| compound | space group | case | functional | remark | result | experiment |
|---|---|---|---|---|---|---|
| PdSn<sub>6</sub> | P4/mmm | - | DFT-HSE06 | - | E<sub>f</sub> -0.05 eV atom⁻¹ | - |
| Rh4AuMg3 | I4/mmm | - | BEEF-vdW | doubtful: it includes the strain energy of another functional's geometry | E<sub>f</sub> -0.32 eV atom⁻¹ | - |
| BaCrMoO6 | Cm | same cell size and shape as CaCrMoO6 | DFT-HSE06 | - | maximum spin magnetic moment on a single atom 1.838 μ_B | - |
| Ag<sub>2</sub>Co<sub>5</sub>Ir | Amm2 | +0.5% axial strain in the [001] direction | HISS | - | magnetic moment per atom 1.35 Bohr magnetons per atom | - |
| Co<sub>2</sub>HfIn<sub>2</sub>Ir<sub>2</sub>Zr | P-4m2 | - | SevenNet-0 (machine-learned potential) | - | volume per atom 16.6 Å^3/atom | - |
| FeAlAg2Cl6I2 | P1 | moments aligned ferromagnetically | DFT-r2SCAN | - | magnetic moment per atom 0.42 Bohr magnetons per atom | - |
| Ca<sub>3</sub>O<sub>6</sub>Ru | C2/m | lattice parameters set to Ba<sub>3</sub>RuO<sub>6</sub> values | GAM | doubtful: a control may not isolate what it is meant to, or may not be quite as described | average DOS within approximately ±0.2 eV of the Fermi level 0.462 states/eV per atom | - |
| AgH<sub>3</sub>K | I4/mmm | - | DFT-r2SCAN | - | Debye temperature derived from elastic moduli 275.8 K | - |
| CsCuF6 | R-3 | - | DFT-PBEsol | - | calculated minimum direct band gap 0.747 eV | - |
| As<sub>2</sub>BaCrCu | I-4m2 | ↑↑ spin arrangement | DFT-PBEsol | - | magnetic moment per atom 0.59 Bohr magnetons per atom | - |
| ZnTe | F-43m | +2.25% shear strain between [110] and [001] | DD-PBE0 | - | calculated minimum direct band gap 1.750 eV | unstrained ZnTe (sphalerite, F-43m): band gap 2.25 eV (at Γ) |
| ZrNbGa | I4/mmm | - | WC | - | average DOS within approximately ±0.2 eV of the Fermi level 0.841 states/eV per atom | - |
| GaMg<sub>7</sub> | P-6m2 | lattice parameters set to Mg<sub>7</sub>Sn values | OFR2 | doubtful | average DOS within approximately ±0.2 eV of the Fermi level 0.402 states/eV per atom | - |
| Ir<sub>5</sub>Ni<sub>3</sub> | I-4m2 | (001) biaxial strain, ε<sub>∥</sub> = -2.4%, ε<sub>⊥</sub> = 0 | DFT-r2SCAN | - | average nearest-neighbor distance 2.562 Å; smallest first-neighbour distance of nickel 2.561 Å; largest Ni–ligand distance in the first coordination shell 2.660 Å | - |
| IrLaO<sub>6</sub>Sb | P312 | - | SevenNet-l3i5 (machine-learned potential) | - | elastic modulus C<sub>44</sub> 49.11 GPa; Poisson's ratio (Voigt–Reuss–Hill average) 0.363; isotropic aggregate V<sub>P</sub> 5.259 km s⁻¹; S-wave velocity of the polycrystalline material 2.441 km s⁻¹; Debye temperature derived from elastic moduli 337.3 K | - |
| AlGaInN<sub>3</sub> | P3m1 | - | DFT-PBEsol | doubtful | hole effective mass (harmonic mean over directions) 0.381 mₑ | - |